[DFT-r2SCAN] CaGeSn (Sn content 76.7%) (space group No. 63), substitutionally disordered alloy: volume = 29 Å³ per atom
[DFT-r2SCAN] β-CuGaO₂, (011) facet, Cu-terminated, with O beneath and, on the other side, O-terminated, with Ga and O beneath: mean surface energy = 1.01 J/m², mean tensile surface stress averaged over directions = -1.7 N/m
[DFT-r2SCAN] spurrite (Ca₅Si₂O₈(CO₃)), (100) facet, O-terminated, with C beneath, from the bulk band edges: electron affinity = 1.3 eV
[r²SCAN+U] Ni₀.₅Mn₀.₅MoO₄ (space group No. 13), substitutionally disordered alloy: energy of formation = -1.9 eV per atom
[r²SCAN with HSE06 band edges] B-Ta₂O₅, B-on-Ta substitution: unpaired electrons (charge +4) = 0.00, unpaired electrons (charge +3) = 1, unpaired electrons (charge +2) = 0.00, unpaired electrons (charge +1) = 1, unpaired electrons (charge 0) = 0.00, unpaired electrons (charge -2) = 0.00
[r²SCAN+rVV10 with HSE06 band edges] Cu1 P2 Se1 (space group No. 61), N-on-Se substitution: unpaired electrons (charge 0) = 1, unpaired electrons (charge -1) = 0.00
[r²SCAN with HSE06 band edges] CaH2P2O7 (space group C2/c), Li on Ca's site (remark: further charges may be stable): transition level above valence band (0/-1) = 2.54 eV, transition level below conduction band (0/-1) = 5.16 eV
[r²SCAN with HSE06 band edges] Mg3 Mo1 N4 (space group No. 31), Mo-on-N antisite, Wyckoff position 2a (0, 0.83, 0.14) (remark: further charges may be stable): unpaired electrons (charge +1) = 2, unpaired electrons (charge 0) = 1, unpaired electrons (charge -1) = 0.00, unpaired electrons (charge -2) = 1